Computed values

Task: estimate the optB86b-vdW on r2SCAN geometries result for vanadium diffusing by the vacancy mechanism in molybdenum mononitride (Pnma) (substituting for Mo, with an Mo vacancy partner, cell setting b < c < a) (remark: not checked against measurements; the perfect host can distort, which makes this less sure).
Answer: binding energy of the solute–vacancy pair (positive values mean binding) -0.05 eV

Q: What does DFT-r2SCAN give for Na migration by the vacancy mechanism in TaN (P-6m2) (on Ta's site, paired with a vacancy of Ta) (remark: not checked against measurements; a structure wasn't relaxed in its final electronic state)?
A: The binding energy of the solute–vacancy pair (positive values mean binding) is 0.81 eV.

Q: What does PBEsol on r2SCAN geometries give for Ca diffusing by the vacancy mechanism in Ru2Al3 (I4/mmm) (Ru-site substitutional–vacancy pair, vacancy also on the Ru site) (remark: not checked against measurements)?
A: The binding energy of the solute–vacancy pair (positive values mean binding) is 1.31 eV.

Task: estimate the RPBE on r2SCAN geometries result for K migration by the vacancy mechanism in Ni2Si (Pnma) (on Ni's site, paired with a vacancy of Ni, axes b < a < c) (remark: not checked against measurements; the host rearranges differently round the pair and the lone vacancy; in the lowest pair an atom of Si has filled the Ni vacancy and left its own site empty).
Answer: binding energy of the solute–vacancy pair (positive values mean binding) 0.74 eV

Q: What does DFT-r2SCAN give for Cu migration by the vacancy mechanism in Ni2Al3 (P-3m1) (on Al's site, paired with a vacancy of Al) (remark: not checked against measurements; the host rearranges differently round the pair and the lone vacancy; in the lowest pair an atom of Ni has filled the Al vacancy and left its own site empty)?
A: The binding energy of the solute–vacancy pair (positive values mean binding) is 0.11 eV.

Q: What does optB86b-vdW on r2SCAN geometries give for Mg diffusing by the vacancy mechanism in RuTi (Pm-3m) (Ti-site substitutional–vacancy pair, vacancy also on the Ti site) (remark: not checked against measurements; may not be converged with the cell's size)?
A: The binding energy of the solute–vacancy pair (positive values mean binding) is -0.35 eV.

Task: estimate the optB86b-vdW on r2SCAN geometries result for Sb migration by the vacancy mechanism in ScAl (Pm-3m) (on Sc's site, paired with a vacancy of Sc) (remark: not checked against measurements; may not be converged with the cell's size; the host rearranges differently round the pair and the lone vacancy; in the lowest pair an atom of Al has filled the Sc vacancy and left its own site empty).
Answer: binding energy of the solute–vacancy pair (positive values mean binding) 0.85 eV

Task: estimate the PBEsol on r2SCAN geometries result for Hf diffusing by the vacancy mechanism in ruthenium aluminide (Pm-3m) (Al-site substitutional–vacancy pair, vacancy also on the Al site) (remark: not checked against measurements; a structure wasn't relaxed in its final electronic state; the vacancy wasn't relaxed in its final electronic state; in the lowest pair an atom of Ru has filled the Al vacancy and left its own site empty).
Answer: binding energy of the solute–vacancy pair (positive values mean binding) 0.07 eV